Mg2HfAs (P-3m1, trigonal) by r2SCAN+rVV10 => calculated band gap 0.0 eV
SrCo4Al2Ge2 (P4/mmm) by r2SCAN meta-GGA => calculated band gap 0.0 eV
Cu3AlP2 (Pmm2) by r2SCAN+rVV10 => calculated band gap 0.0 eV
HfSe2S (P21/m, monoclinic) by evGW0 => calculated band gap 1.5 eV